First-principles data

formula  system  theory  remark  electron affinity χ [eV]
PbSnNF  ultrathin sheet  DFT (PBEsol)  doubtful  4.98
HfZrO3Te  ultrathin sheet, +1% uniaxial strain along the shortest lattice vector  DFT (PBEsol)  doubtful  4.17
Sc2Se2Te  ultrathin sheet, under an in-plane biaxial strain of +2.4%  PBE+SOC  -  4.52
HfSn2S4Se2  ultrathin sheet  HSE06@PBE  doubtful  5.49
Sn6MgZnO8  ultrathin sheet, under an in-plane biaxial strain of +1%  DFT (PBEsol)  doubtful  2.29
GeBi2Te4  ultrathin sheet  vdW-DF  -  4.01
tin diiodide  ultrathin sheet  DFT (PBE)  -  3.96
GeBiSbTe4  ultrathin sheet, under an in-plane biaxial strain of +1%  HSE06@PBE  doubtful  4.71
Sn3PbS2Se2  ultrathin sheet, under an in-plane biaxial strain of -0.75%  DFT (PBE)  doubtful  3.26
Pt3GeSe4  ultrathin sheet  LAK  doubtful  5.13
AsSbSTe2  sheet, +1% biaxial strain in its plane  PBE+SOC  -  4.48
In4TeS3  ultrathin sheet  HSEsol  doubtful  3.66
B3P2N  ultrathin sheet  DFT (r2SCAN)  -  3.34
SnGeSeTe  ultrathin sheet  DFT (LDA)  doubtful  4.52
Sb2STe2  ultrathin sheet, under an in-plane biaxial strain of +1.5%  PBE+D2  doubtful: the k-points may have missed a band edge, or a crossing of bands  4.95
MgH2O2  ultrathin sheet  DFT (r2SCAN)  -  0.70
Bi4SSe2Te3  ultrathin sheet  HSE06@PBE  doubtful  4.66
gallium(II) selenide  ultrathin sheet  DFT (PBEsol)  -  3.74
PbTiCl3I3  ultrathin sheet, under an in-plane biaxial strain of +0.8%  HSEsol  -  4.80
ZnGeI6  ultrathin sheet  DFT (PBE)  -  5.70
HfSn2S5Se  ultrathin sheet, under an in-plane biaxial strain of -1.5%  HSE06@PBE  doubtful  5.25
Zr2SSe3  ultrathin sheet  hybrid DFT (HSE06)  -  4.93
SnBi2Te4  ultrathin sheet, same cell size and shape as GeBi2Te4  HSE06@PBE  -  3.80
InS  sheet  DFT (r2SCAN)  -  3.61